First-principles data

According to DFT-r2SCAN, a Ga atom (bonded to 4 O; 3.65 Å from the defect) at interstitial H (charge +1; as a hydroxyl; nearest metals Ga at 2.4 Å, Zn at 2.5 Å, Zn at 2.6 Å, In at 2.9 Å and Zn at 2.9 Å) in a-InGaZnO4 (cooling rate 270 K/ps) (remark: not checked against measurements; a learned potential made the glass; includes a lasting rearrangement of the glass; without the cell's charged background, about 0.2 eV higher per unit of positive charge; with the core hole its sign may differ) has an initial-state Ga 1s core-level shift (CLS) from the mean Ga binding energy in the defect-free film of 0.14 eV and a Ga 1s binding energy shift without final-state effects, relative to the same atom in the absence of the defect of 0.03 eV.